Hf2Ge in No. 140, +4.5% [100] uniaxial strain, lateral dimensions fixed by r2SCAN meta-GGA → mean distance to the nearest neighbour 2.784 Å, shortest distance from Hf to its first shell of neighbours 2.857 Å, longest distance from Hf to its first shell of neighbours 3.682 Å
Rb2NaScCl6 in No. 225, in the Rb2NaAlCl6 lattice by HSE06 hybrid DFT → mean distance to the nearest neighbour 2.702 Å, mean distance from the Sc site to its 6 nearest neighbours 2.454 Å
ScZrV2Bi2 in No. 107, in the ScZrV2Sb2 lattice by r2SCAN meta-GGA → mean distance to the nearest neighbour 2.814 Å, mean distance from the Bi site to its 9 nearest neighbours 2.839 Å
PtB in No. 141, in the NiB lattice by r2SCAN meta-GGA → mean distance to the nearest neighbour 1.918 Å, mean distance from the Pt site to its 7 nearest neighbours 2.155 Å
HfGeO4 in No. 65, (001) biaxial strain, ε_∥ = +3%, ε_⊥ = 0 by r2SCAN meta-GGA → mean distance to the nearest neighbour 1.977 Å, shortest distance from O to its first shell of neighbours 1.955 Å, longest distance from O to its first shell of neighbours 2.163 Å
TiZrMo2Si2 in I4mm, on the lattice of TiZrTa2Si2 by r2SCAN meta-GGA → mean distance to the nearest neighbour 2.712 Å, mean distance from the Mo site to its 8 nearest neighbours 2.694 Å
CuPdAs in P4/nmm, on the lattice of RhPdAs by r2SCAN meta-GGA → mean distance to the nearest neighbour 2.571 Å, mean distance from the Cu site to its 12 nearest neighbours 2.684 Å
2H-WSe2, strained +1.2% in shear between [11-20] and [1-100] by HSE06+D3 → mean distance to the nearest neighbour 2.510 Å, shortest distance from Se to its first shell of neighbours 2.510 Å, longest distance from Se to its first shell of neighbours 2.519 Å
CaAgCu in No. 129, in the CaMgCu lattice by r2SCAN meta-GGA → mean distance to the nearest neighbour 2.840 Å, mean distance from the Ag site to its 8 nearest neighbours 2.850 Å
Sc2HfNbGe2 in No. 115, in the Sc2TiNbGe2 lattice by r2SCAN meta-GGA → mean distance to the nearest neighbour 2.769 Å, mean distance from the Hf site to its 8 nearest neighbours 2.784 Å
RbTaO3 in Pm-3m, on the lattice of KTaO3 by r2SCAN meta-GGA → mean distance to the nearest neighbour 2.160 Å, mean distance from the Rb site to its 12 nearest neighbours 2.821 Å
Ca2Rh2Hg in No. 71, in the Ca2Rh2Zn lattice by r2SCAN meta-GGA → mean distance to the nearest neighbour 2.690 Å, mean distance from the Hg site to its 4 nearest neighbours 2.601 Å
Sr4Sb2O in No. 107, in the Sr4Bi2O lattice by DFT (PBEsol) → mean distance to the nearest neighbour 2.871 Å, mean distance from the Sb site to its 9 nearest neighbours 3.491 Å
HfTiZnIn in No. 99, (001) biaxial strain, ε_∥ = +2.4%, ε_⊥ = 0 by r2SCAN meta-GGA → mean distance to the nearest neighbour 2.889 Å, shortest distance from Ti to its first shell of neighbours 2.798 Å, longest distance from Ti to its first shell of neighbours 3.060 Å
HfIrCu2 in No. 123, in the HfIrRh2 lattice by r2SCAN meta-GGA → mean distance to the nearest neighbour 2.775 Å, mean distance from the Cu site to its 12 nearest neighbours 2.775 Å
La4AsPI4 in No. 12, in the La4AsPBr4 lattice by r2SCAN+D3(BJ) → mean distance to the nearest neighbour 3.034 Å, mean distance from the I site to its 3 nearest neighbours 3.199 Å